Si dangling bond (backed by two Si and one O) with Sb in place of the Si near the interface of SiO2 on Si0.75Ge0.25(001) strained to Si, 0.8 angstroms inside the Si0.75Ge0.25 from interface 2 / hybrid DFT (HSE06) (remark: one site in one model; not checked against measurements) / passivation reaction energy (negative if exothermic) exchanging atoms with rhombohedral Sb and Si (Fermi level at mid-gap of Si0.75Ge0.25) 0.34 eV
undercoordinated Si site (one dangling bond, three bonds to Si) occupied by Sb instead of Si near the interface between a film of HfO2 and its Si(001) substrate, interface 1 (HfO2 on the upper Si(001) face), 0.6 Å into the Si / DFT (r2SCAN) (remark: one site in one model; not checked against measurements) / passivation reaction energy (negative if exothermic) exchanging atoms with rhombohedral Sb and Si (Fermi level at mid-gap of Si) -0.97 eV